formula & symmetry & case & theory & remark & result \\
\hline
Nb$_3$Ta$_2$C$_2$N$_3$ & P$\bar{6}$m2, No. 187 & - & r2SCAN & - & computed band gap 0.00 eV \\
ZrScSi$_4$ & F$\bar{4}$3m, No. 216 & - & PBEsol & - & volume 15.1 Å³/atom \\
AlRhI$_6$ & C2, No. 5 & - & r2SCAN+D3(BJ) & - & volume 34.1 Å³/atom \\
GaB$_2$P$_3$ & P3m1, No. 156 & under 4 GPa & PBEsol & - & lowest optical phonon at the zone centre (negative if imaginary) 101.6 cm⁻¹ \\
Al$_3$GaP$_2$Sb$_2$ & P$\bar{4}$m2, No. 115 & - & r2SCAN & doubtful & mean electronic relative permittivity 9.709; long-wavelength refractive index (mean over directions) 3.116 \\
InSbNAs & R3m, No. 160 & - & LDA & - & energy of formation 0.30 eV/atom \\
AgBS$_2$ & I$\bar{4}$2d, No. 122 & - & r2SCAN+D4 & - & highest zone-centre vibration of the computed cell 654.6 cm⁻¹ \\
BiTlCl$_6$ & P312, No. 149 & with the lattice vectors of InBiCl$_6$ & LDA & - & computed band gap 1.87 eV \\
Sr$_3$SbBr$_3$ & Pm$\bar{3}$m, No. 221 & - & r2SCAN & - & energy of formation -2.11 eV/atom \\
LiAuCa & Imm2, No. 44 & under 1.5 GPa & PBEsol & - & density of states within about 0.2 eV of the Fermi level 0.474 states/eV per atom \\
Al$_2$B$_3$As$_3$Sb$_2$ & Imm2, No. 44 & under 4 GPa & r2SCAN & - & density of states within about 0.2 eV of the Fermi level 0.062 states/eV per atom \\
TiAg$_2$CdS$_4$ & I$\bar{4}$, No. 82 & - & r2SCAN & - & volume 23.3 Å³/atom \\